First-principles data

bond-cleaving attack of HF, accompanied by HCl, on the Si–N bond of the Si3N4 cluster model Si(NH₂)(OH)₂-N(SiH₃)₂ in water, associative reaction path, 1 M etchant as a preformed complex, 3 added explicit waters
functional: ωB97M-V/SMD//B3LYP-D4
remark: this method missed its lab check; the change with temperature is unreliable; probably overstates the barrier, as another protonated group would leave first; ωB97M-V's Si-N barriers are far below those from measured etch rates
ΔG‡ at 80 °C (maximum rise in G from the reactants or any prior minimum): 23.6 kJ/mol
log10 of the Eyring rate constant per bond (s⁻¹) at 80 °C and 1 M preassociated etchant: 9.4

aqueous Si-N bond scission in SiH(OH)₂-NHSiH₃ (a cluster representing silicon nitride) by H₃PO₄ in the presence of H₃O⁺, associative reaction path, 1 M etchant as a preformed complex, 3 added explicit waters
functional: ωB97M-V/SMD//B3LYP-D4
remark: this method missed its lab check; the change with temperature is unreliable; ωB97M-V's Si-N barriers are far below those from measured etch rates
ΔG‡ at 80 °C (maximum rise in G from the reactants or any prior minimum): 31.3 kJ/mol
log10 of the Eyring rate constant per bond (s⁻¹) at 80 °C and 1 M preassociated etchant: 8.2
ΔG‡ at 160 °C (maximum rise in G from the reactants or any prior minimum): 46.9 kJ/mol
log10 of the Eyring rate constant per bond (s⁻¹) at 160 °C and 1 M preassociated etchant: 7.3

the aqueous cleavage of the Si-H bond of Si(OSiH3)2(SiH3)-H (a cluster model of silicon's native oxide) by OH⁻ with N(CH3)4⁺, 3 further explicit waters, etchant at 1 mol/L, its parts already together, associative path
functional: ωB97M-V/SMD//B3LYP-D4
remark: this method missed its lab check; the change with temperature is unreliable
ΔG‡ at 80 °C (maximum rise in G from the reactants or any prior minimum): 43.5 kJ/mol
log10 of the Eyring rate constant per bond (s⁻¹) at 80 °C and 1 M preassociated etchant: 6.4

aqueous cleavage of the Ti-O bond of Ti(OSiH₃)₂(OH)-OSiH₃ (a cluster model of a silicate of Ti) by water, neat H₂O, hydrolytic route, 3 added explicit H₂O
functional: ωB97M-V/SMD//B3LYP-D4
remark: this method missed its lab check; the change with temperature is unreliable; the metal has fewer neighbors than in many solids, so may react far more easily than its film; the metal may hold too few waters; ωB97M-V's barriers on metals are below measured ones; forms with a further bridge, which can be much lower, were left out
ΔG‡ at 80 °C (maximum rise in G from the reactants or any prior minimum): 61.4 kJ/mol
log10 of the Eyring rate constant per bond (s⁻¹) in pure water at 80 °C: 3.8
ΔG‡ at 160 °C (maximum rise in G from the reactants or any prior minimum): 77.6 kJ/mol
log10 of the Eyring rate constant per bond (s⁻¹) in pure water at 160 °C: 3.6